First-principles data

compound  system  theory  remark  result
hydroxylated α-Al₂O₃(0001) (15.3 bridging OH/nm²)  C atom (in C4H10AlO2; bonded to 3 H and C; one of 2 alike) of the adsorbed product of the step O-AlMe(OiPr)* + H2O2 → O-Al(OMe)(OiPr)* + H2O (earlier: AlMe2(OiPr) monomer binds at O-H and loses Me as CH4), coverage 0.73 × 10¹⁴ cm⁻²  r²SCAN ΔSCF on r²SCAN+rVV10 geometries  its lab check passed, but had no case like this; the product may have lower forms  E_B(C 1s) (adsorbate-free surface E_vac = 0, calibrated to one experimental line) 288.89 eV
α-cristobalite SiO₂(101) surface with 4.9 single silanol groups per nm²  C atom (in C7H9O3Ru; bonded to H, O and 2 C; one of 2 alike) of the adsorbed product of the step O-Ru(EtCp)* + O3 → O-Ru(EtCpO3)* (earlier: Ru(EtCp)(dmpd) binds at O-H and loses dmpd as Hdmpd; dmpd = 2,4-dimethylpentadienyl), coverage 0.61 × 10¹⁴ cm⁻²  PBEsol ΔSCF on r²SCAN+rVV10 geometries  its lab check passed, but had no case like this; the product may have lower forms  E_B(C 1s) (adsorbate-free surface E_vac = 0, calibrated to one experimental line) 291.88 eV
β-Si3N4(0001) with 6.0 NH2 and 6.0 NH per nm²  C atom (in C5H5Ni; bonded to H, 2 C and Ni; one of 2 alike) of the adsorbed product of the step N-H* + NiCp2 → N-Ni(C5H5)* + CpH, coverage 0.67 per nm²  PBEsol ΔSCF on r²SCAN+rVV10 geometries  its lab check passed, but had no case like this; the product may have lower forms  E_B(C 1s) (adsorbate-free surface E_vac = 0, calibrated to one experimental line) 287.56 eV
a-HfO₂ with OH coverage of 6.7 nm⁻²  C atom (bonded to 3 H and B; one of 3 alike) of intact adsorbed BMe3, coverage 0.84 × 10¹⁴ cm⁻²  HSE06 ΔSCF on r²SCAN+rVV10 geometries  its lab check passed, but had no case like this; one small patch, and a learned potential made the glass  E_B(C 1s) (adsorbate-free surface E_vac = 0, calibrated to one experimental line) 287.49 eV
uncovered (110) face of tungsten  C atom (in C8H21N2Si; bonded to 3 H and C, and to W of the surface) of reacted SiH2(NEt2)2 (split into C8H21N2Si (on W) and H (on W)), coverage 0.67 × 10¹⁴ cm⁻²  RPBE ΔSCF on r²SCAN+rVV10 geometries  its lab check passed, but had no case like this; other products may be lower  binding energy of the C 1s photoemission line (zero at the Fermi level, calibrated using one measured line) 285.12 eV
(2×1)-reconstructed Si(100) surface with one Si–NH₂ and one Si–H per dimer, all Si–NH₂ on the same side of the row  C atom (in C2H6In; bonded to 3 H and In; one of 2 alike) of the adsorbed product of the step N-H* + InMe3 → N-InMe2* + CH4, coverage 0.85 × 10¹⁴ cm⁻²  r²SCAN ΔSCF on r²SCAN+rVV10 geometries  its lab check passed, but had no case like this; the product may have lower forms  E_B(C 1s) (adsorbate-free surface E_vac = 0, calibrated to one experimental line) 287.94 eV